According to DFT-r2SCAN, a neutral C vacancy (site 1 of 5) in rhombohedral C5 Hf2 Mo1 Zr2 (R3m) (30-atom cell) has a density of states within about 0.4 eV of the Fermi level of 0.254 states/eV per atom.
At the DFT-r2SCAN level, monoclinic Ge3 La1 Y1 (C2/c) shows a lattice constant a of 4.361 Å, a lattice constant b of 26.86 Å and a lattice constant c of 4.030 Å.
At the HISS level, substitutional P on the N site (site 2 of 5) in orthorhombic N8 Ti5 Zr3 (F222) (1 in 16) shows a density of states within about 0.4 eV of the Fermi level of 0.310 states/eV per atom.
According to rMS-RPBEl, the (11-20) surface of C40 vanadium disilicide (P6_422) (9.8 Å film) (remark: doubtful: it includes the strain energy of another functional's geometry) has a surface energy of 2.31 J/m2.
At the DFT (LDA) level, trigonal Cl6 In1 Ni1 Rb1 (P312) (remark: doubtful: it includes the strain energy of another functional's geometry) shows a formation energy of -1.32 eV/atom.
At the HISS level, the (010) surface of monoclinic O7 Sc2 V2 (C2/m) (13.3 Å film) shows a largest spin moment on one atom of 0.823 μB.
According to DFT-r2SCAN, tetragonal Ag1 Pd2 Zr1 (P4/mmm) has a volume of 17.2 Å³/atom.
At the optPBE-vdW level, triclinic Ge4 Sn3 (P-1) shows a density of states within about 0.4 eV of the Fermi level of 0.084 states/eV per atom.
According to vdW-DF-C09, the (11-20) surface of trigonal Co2 Ni1 Si5 V1 (P3m1) (5.6 Å film) (remark: doubtful: the cells may differ in a second way, such as a distortion that only some of them made, so their differences needn't come from the stated change) has a work function of 4.67 eV.
According to SOGGA11, Ge substituting for N in CdCN2 (R-3m) (3.85% Ge) has a net spin moment of the cell of 1 μB and a largest spin moment on one atom of 0.196 μB.
At the DFT-r2SCAN level, neutral F at an interstitial site in tetragonal Al3 Ga1 In2 Sb6 (P-4m2) (24-atom cell) shows a largest shift of a host atom of 0.736 Å.
According to DFT-PBEsol, substitutional Ge on the Ti site in C15 TiCo2 (1 in 8) has a substitution energy of 0.86 eV.